DFT results

Calculations on monoclinic La₂PdPtO₅ (lanthanum palladium platinum oxide) (P2/m, #10) with r2SCAN yield a crystallographic density Dx of 8.61 g cm⁻³, a ΔE vs. competing phases of -4 meV per atom and an E_coh of 5.92 eV atom⁻¹.

Calculations on tetragonal AlGaHgSiAs₄ (I4̄, #82) with r2SCAN+rVV10 yield a crystallographic density Dx of 5.61 g cm⁻³, a ΔE vs. competing phases of 26 meV per atom and an E_coh of 3.35 eV atom⁻¹.

With r2SCAN, we obtain for hexagonal Mo₂GeAs (P6̄m2, #187) a crystallographic density Dx of 8.81 g cm⁻³, a ΔE vs. competing phases of 71 meV per atom, an E_coh of 4.66 eV atom⁻¹ and a total density of states (TDOS) at EF of 0.57 per eV per atom.

Calculations on Cs2NaCoPd3Te6 (R-3m) with r2SCAN yield a crystallographic density Dx of 6.03 g cm⁻³, a ΔE vs. competing phases of 23 meV per atom and an E_coh of 3.22 eV atom⁻¹.

Calculations on cubic VCr intermetallic (Fd3̄m, #227) with r2SCAN yield a crystallographic density Dx of 6.90 g cm⁻³, a ΔE vs. competing phases of 81 meV per atom, an E_coh of 4.00 eV atom⁻¹ and a total density of states (TDOS) at EF of 1.05 per eV per atom.

Calculations on monoclinic ZnCoMn₅N₇ (zinc cobalt manganese nitride) (Cm, #8) with r2SCAN yield a crystallographic density Dx of 6.56 g cm⁻³, a ΔE vs. competing phases of 71 meV per atom, an E_coh of 4.35 eV atom⁻¹ and a total density of states (TDOS) at EF of 0.23 per eV per atom.

With r2SCAN, we obtain for monoclinic Ba₂Au₂Sn₁₅ intermetallic (C2/m, #12) a crystallographic density Dx of 6.03 g cm⁻³, an E_coh of 3.36 eV atom⁻¹ and a total density of states (TDOS) at EF of 0.231 per eV per atom.

Calculations on rhombohedral Ca₃Au₄ intermetallic (R3̄, #148) with r2SCAN yield a crystallographic density Dx of 9.29 g cm⁻³, a ΔE vs. competing phases of 2 meV per atom, an E_coh of 3.67 eV atom⁻¹ and a total density of states (TDOS) at EF of 0.37 per eV per atom.

Calculations on LiAgCdSnSe4 (Pc) with r2SCAN yield a crystallographic density Dx of 5.05 g cm⁻³, a ΔE vs. competing phases of -6 meV per atom and an E_coh of 3.04 eV atom⁻¹.

With r2SCAN+rVV10, we obtain for orthorhombic WBiSbO₆ (Pca2₁, #29) a crystallographic density Dx of 8.38 g cm⁻³, a ΔE vs. competing phases of 11 meV per atom and an E_coh of 5.30 eV atom⁻¹.

Calculations on orthorhombic Bi₃Os₂ReO₁₁ (bismuth osmium rhenium oxide) (Pnnn, #48) with r2SCAN yield a crystallographic density Dx of 11.08 g cm⁻³, a ΔE vs. competing phases of 41 meV per atom, an E_coh of 4.97 eV atom⁻¹ and a total density of states (TDOS) at EF of 0.09 per eV per atom.

With r2SCAN, we obtain for monoclinic Hf₃ZrNb₂Al₂ intermetallic (Pm, #6) a crystallographic density Dx of 9.26 g cm⁻³, a ΔE vs. competing phases of 37 meV per atom, an E_coh of 5.85 eV atom⁻¹ and a total density of states (TDOS) at EF of 0.70 per eV per atom.

Calculations on rhombohedral CsKSn₂S₃ (cesium potassium tin sulfide) (R32, #155) with r2SCAN+rVV10 yield a crystallographic density Dx of 3.36 g cm⁻³ and an E_coh of 3.42 eV atom⁻¹.

Calculations on rhombohedral SnCoFeNbZrTe (R3m, #160) with r2SCAN+rVV10 yield a crystallographic density Dx of 8.46 g cm⁻³ and an E_coh of 5.18 eV atom⁻¹.

With PBEsol, we obtain for Tc5Si3 (I4/mcm) a crystallographic density Dx of 9.05 g cm⁻³, a ΔE vs. competing phases of 50 meV per atom and a total density of states (TDOS) at EF of 0.87 per eV per atom. When Tc5Si3 (phase not stated) is measured, the density is 8.968 g/cm³ (X-ray).

Calculations on tetragonal CaAu₂Ga₈ intermetallic (I4/mmm, #139) with PBEsol yield a crystallographic density Dx of 7.85 g cm⁻³, a ΔE vs. competing phases of 6 meV per atom and a total density of states (TDOS) at EF of 0.28 per eV per atom.